DFT-LDA gives Zn2SSe in P3m1, trigonal a lowest optical phonon at the zone centre (negative if imaginary) of 54.43 cm⁻¹.
GGA-PBEsol predicts that CdHgTe2 in P3m1 (+1% biaxial strain in the (0001) plane) has a lowest optical phonon at the zone centre (negative if imaginary) of 20.76 cm⁻¹.
GFN1-xTB (tight binding) predicts that zinc-blende InAs in F-43m (+2.25% shear strain between [001] and [110]) has a lowest optical phonon at the zone centre (negative if imaginary) of 227.3 cm⁻¹.
GGA-PBE gives LuHf2Zr in Pmm2 a lowest optical phonon at the zone centre (negative if imaginary) of 69.20 cm⁻¹.